Crystal  Space group  Functional  Remark  Mixing enthalpy with respect to Fm-3m CdS and Fm-3m CdSe [meV/atom]
ordered CdSe0.5S0.5  P4/mmm, No. 123  WC  doubtful: it includes the strain energy of another functional's geometry  16.14